{"compound": "ReTeS", "space_group": "F4̄3m, cubic", "system": "temperature: 300", "method": "r²SCAN+rVV10", "phonon thermal conductivity κph in the direction where it is highest, from the Boltzmann equation with r2SCAN at 300 K [W m⁻¹ K⁻¹]": 13.09, "average lattice thermal conductivity κL at 300 K without isotope scattering (Boltzmann transport equation, r2SCAN) [W m⁻¹ K⁻¹]": 13.44, "τ_4ph⁻¹/τ_tot⁻¹ for heat-carrying modes (r2SCAN-BTE, T = 300 K) [%]": 2.0, "phonon mean free path at 50% cumulative lattice thermal conductivity at 300 K (BTE, r2SCAN) [nm]": 120.2, "r2SCAN-BTE κl ∥ a at 300 K [W m⁻¹ K⁻¹]": 13.09, "phonon thermal conductivity along b at 300 K from r²SCAN Boltzmann transport calculations [W m⁻¹ K⁻¹]": 13.09}
{"compound": "LiRhGeO₄(110) surface", "space_group": "Imma, orthorhombic", "method": "r²SCAN", "specific surface energy [J/m2]": 1.30}
{"compound": "Gd₆WO₁₂", "space_group": "R3̄, rhombohedral", "method": "r²SCAN", "lowest zone-center optical phonon frequency [cm⁻¹]": 85}
{"compound": "Al7O3(PO4)5", "space_group": "P1", "method": "r²SCAN", "ρ_calc [g cm⁻³]": 2.49, "formation energy with respect to competing phases [meV atom⁻¹]": 39, "energy of cohesion [eV per atom]": 5.95}